{"formula": "O adsorbed on clean NiAl(110), coverage 4.3 nm⁻²", "case": "removal of one surface atom as NiO(g), 0.92 nm² cell", "xc": "r²SCAN+rVV10", "remark": "not checked against measurements; an upper bound", "removal energy at the easiest site found, with any ligands taken from the surface [eV]": 8.13}
{"formula": "Si0.5Ge0.5(100)-(2×1), with one H on each dimer atom, after adsorbing 4.9 HCl per nm²", "case": "removal of one surface atom as SiCl4(g), 1.23 nm² cell", "xc": "rev-vdW-DF2//r²SCAN+rVV10", "remark": "not checked against measurements; a rebuilt layer, which a real surface needn't reach; an upper bound; one random arrangement of the alloy", "removal energy at the easiest site found, with any ligands taken from the surface [eV]": 1.35}
{"formula": "initially bare diamond(100), with symmetric dimers (2×1), after adsorbing 2.0 F per nm²", "case": "removal of one surface atom as CF(g), 1.01 nm² cell", "xc": "r²SCAN+rVV10", "remark": "not checked against measurements; an upper bound; its electronic state is in doubt; r2SCAN+rVV10's magnetism here may be an artefact", "removal energy at the easiest site found, with any ligands taken from the surface [eV]": 8.28}
{"formula": "Si(100)-(2×1), with one H on each dimer atom, after replacing 5.1 H per nm² by F", "case": "removal of one surface atom as SiF4(g), 1.18 nm² cell", "xc": "rev-vdW-DF2//r²SCAN+rVV10", "remark": "not checked against measurements; an upper bound", "removal energy at the easiest site found, with any ligands taken from the surface [eV]": 4.02}
{"formula": "H-covered Al(111) at a coverage of 14.5 H atoms/nm², starting from the clean surface", "case": "removal of one surface atom as AlH3(g), 0.83 nm² cell", "xc": "r²SCAN+rVV10", "remark": "not checked against measurements; a rebuilt layer, which a real surface needn't reach; an upper bound", "removal energy at the easiest site found, with any ligands taken from the surface [eV]": 1.42}
{"formula": "initially bare Cu(110), after adsorbing 1.4 I per nm²", "case": "removal of one surface atom as CuI(g), 0.72 nm² cell", "xc": "RPBE//r²SCAN+rVV10", "remark": "not checked against measurements; an upper bound", "removal energy at the easiest site found, with any ligands taken from the surface [eV]": 2.81}
{"formula": "initially bare Au(100), after adsorbing 0.7 Br per nm²", "case": "removal of one surface atom as AuBr(g), 1.34 nm² cell", "xc": "r²SCAN+rVV10", "remark": "not checked against measurements; an upper bound", "removal energy at the easiest site found, with any ligands taken from the surface [eV]": 4.02}
{"formula": "initially bare m-HfO2(-111) after substitution of 1.5 O/nm² by 2 F per O removed", "case": "removal of one surface atom as HfF4(g), 1.31 nm² cell", "xc": "rev-vdW-DF2//r²SCAN+rVV10", "remark": "not checked against measurements; an upper bound", "removal energy at the easiest site found, with any ligands taken from the surface [eV]": 7.16}
{"formula": "rearranged form of hydroxylated hexagonal La2O3(0001), with OH, after adsorbing 3.3 HCl per nm²", "case": "removal of one surface atom as H2O(g), 1.20 nm² cell", "xc": "r²SCAN+rVV10", "remark": "not checked against measurements; a rebuilt layer, which a real surface needn't reach; an upper bound", "removal energy at the easiest site found, with any ligands taken from the surface [eV]": 1.52}
{"formula": "rearranged bare β-Ga2O3(010) after HF adsorption to a coverage of 15.3 nm⁻²", "case": "removal of one surface atom as GaF3(g), 1.37 nm² cell", "xc": "RPBE//r²SCAN+rVV10", "remark": "not checked against measurements; a rebuilt layer, which a real surface needn't reach; an upper bound", "removal energy at the easiest site found, with any ligands taken from the surface [eV]": 1.11}
{"formula": "α-quartz SiO2(0001) with 9.7 geminal silanols per nm², after replacing 9.7 OH per nm² by Cl", "case": "removal of one surface atom as SiCl4(g), 1.44 nm² cell", "xc": "RPBE//r²SCAN+rVV10", "remark": "not checked against measurements; a rebuilt layer, which a real surface needn't reach; an upper bound", "removal energy at the easiest site found, with any ligands taken from the surface [eV]": -2.30}
{"formula": "OH-terminated a-InGaZnO4 (rearranged) after substitution of Cl for 6.9 OH per nm²", "case": "removal of one surface atom as GaCl3(g), 1.16 nm² cell", "xc": "HSE06//r²SCAN+rVV10", "remark": "not checked against measurements; a rebuilt layer, which a real surface needn't reach; an upper bound; one patch of a glass that a learned potential made", "removal energy at the easiest site found, with any ligands taken from the surface [eV]": 2.98}
{"formula": "4H-SiC(0001), with one H on each top Si atom", "case": "removal of one surface atom as SiH(g), 0.98 nm² cell", "xc": "r²SCAN+rVV10", "remark": "not checked against measurements; an upper bound; on the hexagonally stacked one of this polytype's two terraces", "removal energy at the easiest site found, with any ligands taken from the surface [eV]": 9.99}
{"formula": "Ge(100)-p(2×2) + 4.7 HF/nm², adsorbed on the bare buckled-dimer surface", "case": "removal of one surface atom as GeF4(g), 1.28 nm² cell", "xc": "HSE06//r²SCAN+rVV10", "remark": "not checked against measurements; a rebuilt layer, which a real surface needn't reach; an upper bound", "removal energy at the easiest site found, with any ligands taken from the surface [eV]": 2.52}
{"formula": "initially bare cubic TaN(100), after adsorbing 5.2 Cl per nm²", "case": "removal of one surface atom as TaCl(g), 0.77 nm² cell", "xc": "rev-vdW-DF2//r²SCAN+rVV10", "remark": "not checked against measurements; an upper bound; r2SCAN+rVV10's magnetism here may be an artefact; the starting surface has a lower form", "removal energy at the easiest site found, with any ligands taken from the surface [eV]": 8.51}
{"formula": "rearranged NH2- and NH-terminated amorphous Si3N4 surface at an adsorbed HCl coverage of 6.9 nm⁻²", "case": "removal of one surface atom as NH3(g), 1.16 nm² cell", "xc": "RPBE//r²SCAN+rVV10", "remark": "not checked against measurements; a rebuilt layer, which a real surface needn't reach; an upper bound; one patch of a glass that a learned potential made", "removal energy at the easiest site found, with any ligands taken from the surface [eV]": 1.02}
{"formula": "rearranged form of fluorinated rutile TiO2(110), with terminal F and bridging F, after replacing 5.2 O per nm² by 2 F each", "case": "removal of one surface atom as TiF4(g), 1.15 nm² cell", "xc": "RPBE//r²SCAN+rVV10", "remark": "not checked against measurements; a rebuilt layer, which a real surface needn't reach; an upper bound; sensitive to the slab's thickness", "removal energy at the easiest site found, with any ligands taken from the surface [eV]": -0.39}
{"formula": "clean (10-10) surface of AlN following HCl adsorption to a coverage of 9.7 molecules/nm²", "case": "removal of one surface atom as AlCl3(g), 0.93 nm² cell", "xc": "HSE06//r²SCAN+rVV10", "remark": "not checked against measurements; a rebuilt layer, which a real surface needn't reach; an upper bound", "removal energy at the easiest site found, with any ligands taken from the surface [eV]": 0.55}
{"formula": "rearranged form of fluorinated wurtzite ZnO(10-10), with F, after adsorbing 1.5 HF per nm²", "case": "removal of one surface atom as ZnF2(g), 1.34 nm² cell", "xc": "RPBE//r²SCAN+rVV10", "remark": "not checked against measurements; a rebuilt layer, which a real surface needn't reach; an upper bound", "removal energy at the easiest site found, with any ligands taken from the surface [eV]": 1.27}
{"formula": "initially clean α-Al2O3(0001) slab in which 7.3 oxygen atoms per nm² have each been exchanged for 2 F", "case": "removal of one surface atom as AlF3(g), 1.37 nm² cell", "xc": "r²SCAN+rVV10", "remark": "not checked against measurements; a rebuilt layer, which a real surface needn't reach; an upper bound", "removal energy at the easiest site found, with any ligands taken from the surface [eV]": 3.68}
{"formula": "H adsorbed on clean RuAl(110), coverage 23.9 nm⁻²", "case": "removal of one surface atom as RuH2(g), 1.00 nm² cell", "xc": "r²SCAN+rVV10", "remark": "not checked against measurements; an upper bound; r2SCAN+rVV10's magnetism here may be an artefact", "removal energy at the easiest site found, with any ligands taken from the surface [eV]": 6.37}
{"formula": "initially adsorbate-free monoclinic ZrO2(-111) after uptake of 6.8 HCl per nm²", "case": "removal of one surface atom as H2O(g), 1.33 nm² cell", "xc": "r²SCAN+rVV10", "remark": "not checked against measurements; a rebuilt layer, which a real surface needn't reach; an upper bound", "removal energy at the easiest site found, with any ligands taken from the surface [eV]": 1.33}